{"formula": "Ca2YMoO5N", "sg": "Cmc21, orthorhombic", "xc": "DFT (r2SCAN)", "computed band gap [eV]": 3.1}
{"formula": "Zn3Ge5Re4O6N10", "sg": "R3m, rhombohedral", "xc": "DFT (r2SCAN)", "volume per atom [Å3/atom]": 10}